Relaxed structures from a DFT study of Ga on Hf's site next to W on Hf's site in HfZrO4 (Pc); polar orthorhombic phase, Hf and Zr in alternate (001) planes

They can include metastable forms, forms that only their symmetry keeps from distorting, and reference structures, such as a clean host or a free molecule. Many lattices were held, and may come from another functional. Learned potentials proposed many of the starting structures, and made any amorphous part.

A supercell with the defect (1 Ga, 22 Hf, 96 O, 1 W and 24 Zr atoms, net moment 1 μB), relaxed in HSE06:
144
Lattice="-5.2731 -10.1022 5.0861 -5.25 5.0511 -10.1482 5.2808 -5.0511 -10.1641" pbc="T T T"
Zr -0.103 -1.18 -17.808
O -1.391 -4.873 -16.489
O -1.384 0.18 -16.512
O -0.697 -2.193 -15.976
Hf -2.431 -6.22 -15.222
Hf 0.196 -3.863 -15.231
Hf -2.422 -1.164 -15.226
O -3.816 -5.252 -13.953
O -1.18 -4.885 -13.97
O -1.161 0.174 -13.979
O -3.793 -0.163 -13.946
O -4.57 -8.013 -13.549
O -1.925 -7.255 -13.447
O -4.542 -2.865 -13.436
O 0.718 -2.859 -13.438
O -1.908 -2.19 -13.445
Zr -2.738 -8.994 -12.766
Zr -5.402 -6.247 -12.678
Zr -0.148 -6.244 -12.683
Zr -2.777 -3.862 -12.683
Zr 2.484 -3.855 -12.687
Zr -0.148 -1.181 -12.694
Zr -2.772 1.233 -12.649
O -4.017 -10.284 -11.468
O -1.404 -9.923 -11.403
O -4.051 -5.222 -11.407
O 1.2 -5.223 -11.41
O -1.427 -4.879 -11.41
O 3.797 -4.854 -11.376
O -4.036 -0.123 -11.389
O -1.414 0.171 -11.408
O -3.369 -7.888 -10.963
O -5.982 -7.266 -10.909
O -0.719 -7.25 -10.881
O -3.36 -2.832 -10.896
O 1.901 -2.837 -10.885
O -5.975 -2.195 -10.867
O -0.725 -2.207 -10.89
O -3.357 2.332 -10.89
Hf -5.057 -8.926 -10.165
Hf 0.19 -8.916 -10.153
Hf -2.462 -6.246 -10.156
Hf 2.801 -6.222 -10.158
Hf -2.428 -11.288 -10.15
Hf -5.074 -3.876 -10.13
Hf 0.175 -3.871 -10.146
Hf -2.443 -1.178 -10.139
Hf -5.05 1.23 -10.132
O -3.804 -10.271 -8.914
O -1.167 -9.927 -8.885
O -3.812 -5.221 -8.886
O 1.47 -5.206 -8.884
O -1.178 -4.883 -8.885
O 4.144 -4.809 -8.927
O -3.805 -0.167 -8.88
O -6.443 0.197 -8.886
O -1.172 0.164 -8.883
O -6.446 -4.863 -8.85
O -4.539 -7.913 -8.372
O 0.73 -7.899 -8.366
O -7.17 -7.253 -8.392
O -1.915 -7.252 -8.371
O 3.355 -7.196 -8.365
O -4.546 -2.853 -8.358
O 0.715 -2.861 -8.358
O -1.917 -2.194 -8.354
O -1.91 -12.28 -8.349
O -7.192 -2.171 -8.337
O -4.553 2.163 -8.321
Zr -0.118 -11.287 -7.632
Zr -2.776 -8.924 -7.606
Zr 2.498 -8.895 -7.613
Zr -5.457 -6.262 -7.561
Zr -0.151 -6.234 -7.609
Zr -8.034 -3.875 -7.554
Zr -2.796 -3.866 -7.596
Zr 2.486 -3.848 -7.602
Zr -5.419 -1.176 -7.612
Zr -0.15 -1.192 -7.594
Zr -2.768 1.184 -7.593
O -9.57 -4.933 -6.429
O -4.048 -10.283 -6.34
O 1.225 -10.277 -6.337
O -1.408 -9.983 -6.325
O -4.088 -5.221 -6.325
O 1.22 -5.229 -6.328
O -6.819 -4.992 -6.266
O -1.428 -4.887 -6.328
O -4.055 -0.188 -6.318
O -1.413 0.168 -6.323
O -0.709 -12.419 -5.817
O -3.344 -7.909 -5.809
O 1.919 -7.9 -5.803
O -5.978 -7.296 -5.791
O -0.727 -7.275 -5.823
O -3.372 -2.853 -5.792
O 1.906 -2.84 -5.815
O -6.037 -2.255 -5.837
O -0.732 -2.211 -5.797
O -3.345 2.191 -5.784
O -8.68 -2.834 -5.741
W 0.19 -13.968 -5.083
Hf -2.466 -11.29 -5.06
Hf -5.082 -8.937 -5.063
Hf 0.187 -8.923 -5.07
Hf -2.451 -6.238 -5.063
Hf 0.187 -3.875 -5.06
Hf -2.467 -1.182 -5.065
Hf -5.118 -3.894 -5.05
Ga -7.603 -6.372 -4.95
O -9.06 -5.285 -3.952
O -3.808 -10.291 -3.808
O -1.176 -9.938 -3.805
O -3.814 -5.237 -3.803
O -6.421 -4.88 -3.758
O -1.183 -4.88 -3.809
O -3.828 -0.173 -3.799
O -1.191 0.184 -3.797
O -1.919 -12.275 -3.272
O -4.541 -7.929 -3.278
O -1.908 -7.239 -3.283
O -4.567 -2.867 -3.281
O 0.7 -2.857 -3.282
O -1.941 -2.177 -3.269
O -7.179 -7.247 -3.246
Zr -2.779 -8.914 -2.528
Zr -5.405 -6.251 -2.518
Zr -0.141 -6.226 -2.515
Zr -2.788 -3.872 -2.529
Zr -0.185 -1.189 -2.526
O -1.404 -9.932 -1.254
O -1.42 -4.867 -1.256
O -4.045 -10.281 -1.245
O -4.05 -5.223 -1.244
O -3.352 -7.897 -0.741
O -5.987 -7.262 -0.716
O -3.37 -2.837 -0.736
O -0.746 -2.18 -0.724
Hf -2.457 -11.274 0.01
Hf -5.075 -8.925 0.028
Hf -2.453 -6.225 0.016
O -3.814 -10.287 1.29
O -3.823 -5.206 1.275
O -4.54 -7.88 1.76
